Computed values

When cadmium on the manganese site (next to 6 Co and 2 Mn) in Mn4Co3 (R-3) (substituted fraction x = 1/16) is calculated with DFT-PBEsol (remark: doubtful), the substitution energy is 1.00 eV. We ran DFT-PBEsol on neutral vanadium on the gold site in V3Au2 (I4/mmm) (25-atom supercell, Au-rich conditions) and found that its formation enthalpy is 0.91 eV. When YInSeS2 (Cm) is calculated with DFT (LDA), the computed band gap is 0.23 eV. We ran DFT-PBEsol on the Mo2Ru5 (11-20) surface (R-3m) (6.7 Å slab) and found that its near-Fermi-level density of states (DOS, window half-width ≈ 0.2 eV) is 1.224 states/eV per atom. We ran HISS on a two-dimensional structure of Cu2SnBr6 (R-3) (2-layer-thick film) and found that its computed band gap is 2.21 eV. We ran hybrid DFT (HSE06) on Ta2TiO6 (P42/mnm) and found that its near-Fermi-level density of states (DOS, window half-width ≈ 0.4 eV) is 0.197 states/eV per atom, its spin polarization ratio near the Fermi energy is 62.84 % and its maximum site-projected spin moment is 0.944 μ_B. We ran DFT (r2SCAN) on germanium on the aluminum site (site 3 of 5) in Sr2MgAl7 (P-4m2) (substituted fraction x = 1/28) and found that its substitution energy is 0.05 eV. We ran DFT-PBEsol on the (110) surface of Au3In2Bi2 (C2/m) (4.1 Å film) and found that its avg. NN distance r_NN is 2.758 angstrom, its film thickness (nucleus to nucleus) is 4.050 angstrom and its closest atom–atom distance is 2.672 angstrom. When beta1-potassium hexafluorouranate(IV) is calculated with AM05+U, the maximum site-projected spin moment is 2.011 μ_B. We ran DFT-PBEsol on the ZrMnP (010) surface (Pnma) (7.2 Å slab) and found that its net magnetic moment μ is 0.71 μ_B/atom. We ran hybrid DFT (HSE06) on the Pb3CdS2Se2 (11-20) surface (R-3m) (8.3 Å slab) and found that its surface energy per unit area is 0.18 J/m2. When the MnCu3Al6 (11-20) surface (P3m1) (4.1 Å slab) is calculated with hybrid DFT (HSE06) (remark: doubtful), the near-Fermi-level density of states (DOS, window half-width ≈ 0.2 eV) is 0.261 states/eV per atom.